Calculations on amorphous WN with one added Re atom (relaxed from the largest voids, mean over sites) with PBEsol on r2SCAN geometries (remark: the same calculation in r2SCAN missed its lab check; a learned potential made the glass; the glass settled further at some sites; some hops don't start from their lowest state; single hops understate the barrier to diffusion) yield a minimum single-hop barrier of 1.76 eV and a saddle-point solution energy of the lowest-barrier hop vs. bulk Re of 2.27 eV. With HSE06 on r2SCAN+rVV10 geometries, we obtain for calcium-substituted zincblende Al0.67Sc0.33N with a cation-site dopant fraction of 18.8% balanced by vacancies at 6.25% of the nitrogen positions (stress-free, one quasi-random Al23Sc16Ca9N45 cell) (remark: not checked against measurements) a ΔE_VBM with respect to the wurtzite phase (aligned at anion sites) of -0.04 eV and a lowest unoccupied level relative to that of the wurtzite phase, aligned at the anions of -0.18 eV. Calculations on the reaction Si-O + H2 → Si-H + H-O of one molecule with one Si-O bond in BPSG with an atomic ratio B:P:Si = 3:2:14 (modeled as Si28B6P4O75) (mean over 3 typical bonds) with r2SCAN+rVV10 (remark: barely checked against measurements; the glass is a bond-switching model; probably about 0.2 eV too low, to judge by coupled cluster on molecules; at some sites a higher saddle may lie on the way) yield an energy of the activated complex relative to the free gas and the bare glass of 2.65 eV and a reaction barrier measured from the molecule's most stable state beside the bond of 2.58 eV. Calculations on the loss of one I atom from adsorbed BHI2 to the Mo(321) surface, leaving BHI* and I* with harmonic transition-state theory on rev-vdW-DF2 (remark: this method missed its lab check on barriers; no saddle, as the path falls straight to the products; further bonds break past the saddle) yield a log10(k1/s⁻¹), forward step, T = 200 °C of 12.5, a log10(k1/s⁻¹), forward step, T = 300 °C of 12.5, a log10(k1/s⁻¹), forward step, T = 400 °C of 12.5, a log10 of the site-normalized backward rate constant in s⁻¹ at unit coverages, 300 °C of -15.4 and a log10 γ at 300 °C, γ = reaction probability per gas-surface collision of 0.0.